Calculated properties

Ba2ZnGe (#225) | GGA-PBEsol | DOS within ~0.2 eV of E_F 0.152 states/eV per atom | avg. Fermi velocity v_F 4.549 10⁵ m/s
ScHf2Cu3 (#123), on the lattice of ScHf2Rh3 | HISS | DOS within ~0.2 eV of E_F 0.734 states/eV per atom
LaInSiSn (#47) | LDA | DOS within ~0.2 eV of E_F 0.502 states/eV per atom | avg. Fermi velocity v_F 6.907 10⁵ m/s
PdPt2Bi2 (#166), +2% biaxial strain in the (0001) plane | GGA-PBEsol | DOS within ~0.2 eV of E_F 0.457 states/eV per atom | strain energy E_s 8.260 meV/atom | mean in-plane stress σ_∥ (positive = tensile) 3.016 GPa